| formula | case | method | remark | isotropic ¹³⁹La hyperfine coupling a [MHz] | axial ¹³⁹La hyperfine coupling b (A∥ = a + 2b) [MHz] |
|---|---|---|---|---|---|
| hexagonal La2O3 | substitutional silicon on the lanthanum site, charge 0, spin 1/2, about Cs symmetry, nucleus: La with 7 O at 2.33 to 2.84 Å, 3.8 Å from the atom with the most spin | DD-PBE0 on HSE06 geometries | hardly checked against measurements for such a metal; this charge is never the stable one; probably depends on the cell's size; the orbital term is left out, and may be large; the isotropic part lacks core polarization | 60.6 | 5.09 |